Simulation summary

r2SCAN+D4 predicts that 2H-cadmium iodide has a me* of 0.57 m_0. r2SCAN+D4 predicts that Ag2TeI6 (P-31m) has a me* of 0.71 m_0. r2SCAN predicts that Sr2YTaO6 (strontium yttrium tantalate) (I4/m) has a me* of 0.84 m_0. r2SCAN predicts that SnS (Pnma) has a me* of 0.22 m_0. Experiment gives it an electron mass of 0.45 m_e (density-of-states, approximate).